Crystal  Space group  Case  Method  Remark  Result
dissociation of adsorbed AlCl3 into AlCl2* and Cl* on Al-terminated Al3Ta(110) bearing 3.6 N(CH3)2 per nm²  -  1.4 nm² cell  rev-vdW-DF2  this method missed its lab check on clean surfaces' barriers; no saddle, and the path may rise further  activation energy along the proposed path, from the adsorbed reactant 0.89 eV; apparent activation energy along the proposed path, relative to the reactant in the gas phase -0.89 eV
diamond cubic Si  Fd-3m  As on Si's site next to interstitial Si, net spin 1 μB at charge 0 and 0 μB at charge -1  HISS  it has rearranged away from the named sites; this method missed its lab check  (0/-1) level relative to the valence band maximum 1.03 eV; (0/-1) level's depth below the conduction band minimum 0.39 eV
germanium (100)-(2×1) whose dimers each hold one SH and one hydrogen, with all SH on the same side of the row  -  etch step (*Ge)2(*GeH)Ge(SH) + HF(g) + HF(g) → (*Ge)2GeF(SH) + *GeH2 + HF(g) (HF breaking the Ge-Ge dimer bond, with a second HF as the proton's relay), at a site where one Ge atom starts bonded to S at 2.26, Ge at 2.45, Ge at 2.46, Ge at 2.50 Å, 1.28 nm² cell  HSE06-D3(BJ)//r²SCAN+rVV10 with a ωB97M-V cluster correction  not checked against measurements  E_coads of both molecules before reaction (negative if bound) -0.85 eV; overall reaction energy, separated reactants to separated products -0.40 eV; ΔE from separated reactants to adsorbed products, prior to desorption -0.85 eV; desorption energy of the gaseous reaction product 0.45 eV
cubic MgO  Fm-3m  point defect Pt_Mg, net spin 0 μB at charge +2 and 1 μB at charge +1  DD-r²SCAN + one-dimensional multiphonon theory with HSE06 coupling  the carrier changes its orbital on the way; from an extrapolated curve; other routes probably dominate; such values missed their lab check badly, and real capture can be far faster  σn (direct multiphonon, 300 K, q = +2) 2.1e-22 cm²
SiO2 on Si0.75Ge0.25(110) strained to Si  -  Si dangling bond (backed by three Si, a centre of the Pb family) near the interface, 0.7 Å into the Si0.75Ge0.25 from interface 2, total charge 0, reaction: Si-H + HF → Si-F + H2  RPBE + transition-state theory with a kT/h prefactor  one path at one site in one model; an end point may not be fully relaxed; not checked against measurements  log10 of the forward rate constant (s⁻¹) from the ZPE-corrected barrier at 125 °C -0.3; log10 of the forward rate constant (s⁻¹) from the ZPE-corrected barrier at 400 °C 5.3
bixbyite In2O3  -  Zn_In–N_O pair, charge +3, spin 1/2, on the In site with 6 O at a mean 2.19 Å, about C1 symmetry, nucleus: O with 1 N at 1.33 Å and 2 In at 2.29 to 2.31 Å, 1.33 Å from the atom with the most spin, mean of 2 alike  HSE06 hybrid DFT  -  isotropic hyperfine parameter a for ¹⁷O -17.0 MHz; ¹⁷O anisotropic HFCC A_aniso (A∥ = A_iso + 2A_aniso) -28.4 MHz; ¹⁷O CQ -11.7 MHz; η_EFG 0.59; integrated spin magnetization in the atom's Voronoi volume 0.154 electrons; atomic s spin population ρs (PAW sphere) 0.003 electrons
clean hexagonal La2O3(0001)  -  O atom (bonded to C; O-C 1.15 Å) of intact adsorbed Mo(CO)6, coverage 0.83 per nm²  HSE06 ΔSCF on r²SCAN+rVV10 geometries  its lab check passed, but had no case like this; the substrate's O line converged slowly; a bond of the surface opens; a little less sure, as it converged slowly  O 1s core-level shift with respect to the substrate line 4.34 eV
amorphous In-Ga-Zn oxide (In:Ga:Zn = 5:1:6)  -  Zn atom (bonded to 5 O at 2.01 to 2.17 Å), defect-free, quenched sample 6  r²SCAN with semicore states  such values missed their lab check; a learned potential made the glass  ⁶⁷Zn C_Q 16.2 MHz
bare (0001) surface of α-Al2O3  -  one impact of a neutral 25 eV Ar atom, incident along the normal, on a line that passes 0.74 Å from O 0.1 Å below the top and 1.36 Å from Al at the top, slab at 0 K, at the moment of the greatest force on the projectile  RPBE on r²SCAN geometries  not checked against measurements; one trajectory, not a mean  potential energy with respect to the substrate at rest and the projectile at infinite separation 11.73 eV
monoclinic HfO2  -  Cu_i–Si_Hf pair, charge +2, spin 1/2, about C1 symmetry, nucleus: O with 1 Si at 1.80 Å, 1 Cu at 1.96 Å and 2 Hf at 2.26 to 2.31 Å, 1.96 Å from the atom with the most spin  HSE06 hybrid DFT  -  isotropic hyperfine parameter a for ¹⁷O -41.9 MHz; ¹⁷O anisotropic HFCC A_aniso (A∥ = A_iso + 2A_aniso) -15.2 MHz; ¹⁷O CQ 5.13 MHz; η_EFG 0.29; integrated spin magnetization in the atom's Voronoi volume 0.081 electrons; atomic s spin population ρs (PAW sphere) 0.005 electrons
bare (111)-oriented nickel surface  -  ordered monolayer of the amine C18H39N (R-NH2 → RNH2*, R = octadecyl)  BEEF-vdW on rev-vdW-DF2 geometries  not checked against measurements; a small difference, which magnifies errors  grafting energy per additional molecule between grafting densities of 3.85 and 4.81 nm⁻² (negative = favourable) -1.2 eV; grafting energy per additional molecule between grafting densities of 4.81 and 5.50 nm⁻² (negative = favourable) -0.8 eV
bare (110)-oriented tantalum surface  -  Cl atom (in BCl2; bonded to B) of the adsorbed product of the step BCl3 → BCl2* + Cl*, coverage 0.81 per nm²  r²SCAN ΔSCF on r²SCAN+rVV10 geometries  not checked against measurements; the product may have lower forms  BE(Cl 2p3/2) + Φ(adsorbate-free surface) − BE(Cl 2p3/2, Cl bonded to B in BCl3 gas) -2.92 eV; Cl 2p3/2 BE shift, initial-state part (adsorbate-free surface WF added, reference: Cl bonded to B in gas-phase BCl3) -0.22 eV; Cl 2p3/2 BE shift due to final-state effects, referenced to Cl bound to B in BCl3 vapor (WF of the adsorbate-free surface added to the BE) -2.70 eV